DFT results

[ωB97M-V/SMD//B3LYP-D4 with no outer waters] aqueous [PdCl(H2O)3]⁺, square planar, singlet: IAO-derived charge on the palladium atom = 0.96 e, intrinsic atomic orbital (IAO) partial charge of the Cl ligand = -0.56 e, average H2O ligand charge (IAO) = 0.20 e, charge of the most positive hydrogen atom in the intrinsic atomic orbital basis = 0.454 e
[ωB97M-V/SMD//B3LYP-D4 with no outer waters] aqueous-phase [Pd(C2H3N3)(OH)(H2O)2]+, square planar, singlet, ligand bound by 1 ring N, protonated at ring N; ligand, in any protonation state: 1,2,4-triazole: IAO-derived charge on the palladium atom = 0.96 e, intrinsic atomic orbital charge on the 1,2,4-triazole ligand = 0.33 e, average H2O ligand charge (IAO) = 0.14 e, q_IAO(OH ligand) = -0.58 e, charge of the most positive hydrogen atom in the intrinsic atomic orbital basis = 0.445 e